Cu2SnS3 (Imm2), (010) surface, 5.7 Å film; DFT-LDA; calculated smallest direct gap 0.469 eV
WCaO4 (I41/a, no. 88), point defect Sr_Ca, 12.5% Sr-doped; DFT-LDA; calculated widest band gap in the vicinity of the Fermi level 3.944 eV; calculated gap between the highest occupied and lowest unoccupied levels 3.944 eV
ordered Cd0.2Hg0.8S0.2Te0.8 (Imm2, no. 44); Stillinger-Weber (force field); lowest Γ-point phonon frequency excluding acoustic modes (imaginary reported as negative) 34.99 cm-1
GaNb2C MAX phase, point defect Mg_Ga, 1/8 substitution; r2SCAN meta-GGA; unit-cell parameter a 3.133 angstrom; c 13.73 angstrom; mean distance between the dopant and its 12 nearest neighbours 3.020 angstrom; per-atom volume change ΔV/V0 0.949 %